Simulation summary

TbMnO4 (I41/amd, tetragonal) was studied in r2SCAN+U, where its ΔHf equals -2.5 eV/atom.

Within DFT (r2SCAN), Ti6SiN4 (Cmcm, orthorhombic) is found to have an elastic shear modulus of 133 GPa and an elastic modulus (E) of 333 GPa.

MnCo3Ga4 (I4/mmm) was studied in DFT (r2SCAN), where its ΔHf equals -0.1 eV/atom.

In the lab, Mo9O26 (phase not stated) shows a formation enthalpy of -6531 kJ/mol. Within r2SCAN+U, Mo9O26 (P2/c) is found to have a ΔHf of -1.9 eV/atom.

Within DFT (r2SCAN), the (10-11) surface plane of YNi3ZnB (P6/mmm, hexagonal) (NM calculation) is found to have a work function Φ of 3.8 eV.

Sc6Ni2In (Immm, orthorhombic) was studied in DFT (r2SCAN), where its theoretical density equals 4.52 g/cc, its E_hull (compound itself excluded from the hull) equals -1 meV per atom, its cohesive energy Ec equals 4.37 eV/atom and its density of states at the Fermi level equals 0.94 per eV per atom.

The (10-1) surface plane of Ag3ZrTe4 (Pm, monoclinic) was studied in DFT (r2SCAN) (remark: perhaps lowered by a distortion), where its specific surface energy equals 0.2 J/m2.

Within hybrid DFT (HSE06), SrCa2Sb2 (P-3m1, trigonal) is found to have a calculated bandgap of 1.8 eV.

Al2SiTe (I-42d, tetragonal) was studied in an optimally tuned hybrid with spin-orbit coupling, where its calculated bandgap equals 1.6 eV.

Cu2Ga2Te3Se (C2, monoclinic) was studied in HSE06+D3, where its ΔHf equals -0.4 eV/atom.

Within r2SCAN+rVV10, the (100) surface plane of Ca[B(OH)4]2·2H2O (P2/c, monoclinic) is found to have a specific surface energy of 0.3 J/m2.

LiCaBi (F-43m, cubic) was studied in DFT (r2SCAN), where its ΔHf equals -0.9 eV/atom.

Within DFT (PBEsol), Nb4AlC2 (P63/mmc, hexagonal) is found to have a magnetic moment per atom of 0.0 μB/atom.

SrMo2TeO9 (P21, monoclinic) was studied in hybrid DFT (HSE06), where its calculated bandgap equals 4.0 eV.

Within hybrid DFT (HSE06), Ba2O(SO4) (I4/mcm, tetragonal) is found to have a calculated bandgap of 3.6 eV.

LuMg2Cr3S8 (R-3m, rhombohedral) was studied in DFT (r2SCAN), where its K0 equals 80 GPa.

Within DFT (r2SCAN), La2Rh2Au (Cmmm, orthorhombic) is found to have an elastic shear modulus of 17 GPa and an elastic modulus (E) of 47 GPa.

Ti3Sn7O20 (Cmmm) was studied in hybrid DFT (HSE06), where its magnetic moment per atom equals 0.0 μB/atom.

ordered Sr0.5Ca0.5O2 (C2, monoclinic) was studied in DFT (r2SCAN), where its magnetic moment per atom equals 0.0 μB/atom.

Within DFT (r2SCAN), the (001) surface plane of δ′-Ti2N (I41/amd, tetragonal) is found to have a specific surface energy of 2.1 J/m2.

Within DFT (r2SCAN), Ti8N5 (R-3m) is found to have a K0 of 212 GPa.

Ni5CoS8 (F-43m, cubic) was studied in DFT (r2SCAN), where its ΔHf equals -0.5 eV/atom.

Within DFT (r2SCAN), the (211) surface plane of LaCu (Pnma, orthorhombic) is found to have a specific surface energy of 1.0 J/m2.

Within r2SCAN, harmonic, La3Pd4Zn4 (Immm, orthorhombic) is found to have a min ω_opt(Γ) (r2SCAN, < 0 if imaginary) of 47 cm^-1, a largest vibrational wavenumber at the Brillouin-zone centre (r2SCAN, LO shift omitted) of 186 cm^-1, a lowest r2SCAN vibrational frequency among modes that double the unit cell (negative for an imaginary mode) of 23 cm^-1, a max. imag. phonon freq. (r2SCAN, listed as negative, 0 if none) of 0 cm^-1, a r²SCAN maximum phonon frequency ω_max of 200 cm^-1 and a first moment of the normalized r2SCAN phonon density of states of 108 cm^-1.